DFT results

Within r2SCAN meta-GGA, Ag at an interstitial site in Zr₄CuN₂ in Cmcm is found to have a M_tot(host cell + one Ag atom) − M_tot(host cell) of 0.00 μB.

Interstitial Ag in Ba2Mg(AsO4)2 in P21/c was studied in r2SCAN meta-GGA, where its M_tot(host cell + one Ag atom) − M_tot(host cell) equals 0.00 μB.